Simulation summary

underdense amorphous InGaZnO4 of density 5.53 g/cm³, O atom (bonded to 1 In, 1 Ga and 1 Zn; 2.99 Å from the defect) at interstitial H (charge -1; as a hydroxyl; nearest metals Zn at 2.5 Å, Ga at 2.6 Å, In at 2.7 Å, Zn at 2.8 Å and Ga at 3.0 Å) by r2SCAN (remark: not checked against measurements; a learned potential made the glass; the structure isn't a minimum in HSE06; metals trap two of the electrons, and in HSE06 such forms are almost never as stable as charge +1; includes a lasting rearrangement of the glass; without the cell's charged background, about 0.2 eV higher per unit of positive charge; with the core hole its sign may differ) → O 1s BE shift (initial state only) vs. mean O BE of the defect-free film -0.23 eV, initial-state O 1s core-level binding energy shift relative to the same atom in the defect-free structure 0.19 eV
5-atom nickel nucleus on α-cristobalite SiO2(101) bearing 4.9 single (non-geminal) silanols per nm², minimum-energy surface-parallel geometry by r2SCAN+rVV10 (remark: may include a change of the surface itself) → minimum Ni–Ni distance within the cluster 2.22 Å, shortest bond length to surface O 2.02 Å, net atomic charge summed over the cluster, Bader method 0.07 e, net spin magnetisation of the cluster by Hirshfeld partitioning 5.9 μ_B, cluster/support interaction energy with the isolated cluster kept at its adsorbed geometry (positive for attraction) 1.79 eV